Simulation summary

1. ZnSc2O2 in I4/mmm: linear response in r2SCAN λ_e-ph 0.24
2. In₂S in P3̄m1: linear response in r2SCAN λ_e-ph 1.04